Calculated properties

r²SCAN predicts that Lu1 Mn2 Ru2 Sc1 Si4 [No. 21] has a mean bond length at the Lu site for 16-fold coordination of 3.110 Å.